DFT results

AlB2-type TiB2 by r2SCAN meta-GGA => DOS within ~0.4 eV of E_F 0.136 states/eV per atom
CoPdB2 in No. 14, (2+2) SL by DFT (PBEsol) => volume per atom 9 Å3/atom
Ti2C in No. 164 by PBEsol+D3(BJ)-ATM => volume per atom 13 Å3/atom
Zr3Ta3Al2 in No. 155 by vdW-DF-cx => calculated E_g 0.0 eV
Cd4S2SeTe in No. 82 by SevenNet-0 (machine-learned potential) => volume per atom 29 Å3/atom
ordered Cu3Si0.5Ge0.5 in No. 25, (1+1) SL by r2SCAN meta-GGA => enthalpy of formation 0.0 eV atom⁻¹
cubic Laves phase ZrV2 by DFT (PBEsol) => enthalpy of formation 0.0 eV atom⁻¹
BaSrAg4Al2 in No. 12, (2+2) SL by mBEEF => calculated E_g 0.0 eV
Na2SrSeS in No. 156, (1+1) SL by DFT (PBEsol) => effective mass of electrons 0.24 m_e
Nb2Pd3Pt3 in No. 47, (1+1) SL by HSE06 hybrid DFT => calculated E_g 0.0 eV
SrCaIr2O6 in No. 12, (2+2) SL by OFR2 => net magnetization 0.1 μB/atom
AgAlGaS3Br in No. 8, (1+1) SL by PET-OMAD-S (machine-learned potential) => bulk modulus 34 GPa
Li2Cd2Ag in No. 85, (2+2) SL by DFT (PBEsol) => DOS within ~0.4 eV of E_F 0.289 states/eV per atom
CoPdPt6Si2Ge2 in No. 1, (2+2) SL by DFT (PBEsol) => enthalpy of formation -0.5 eV atom⁻¹
Hf3Zr3Pt4Ni2 in No. 6, (1+1) SL by r2SCAN+rVV10 => DOS within ~0.4 eV of E_F 0.655 states/eV per atom
Mg2TaPt3 in No. 123 by r2SCAN+SOC => DOS within ~0.4 eV of E_F 0.407 states/eV per atom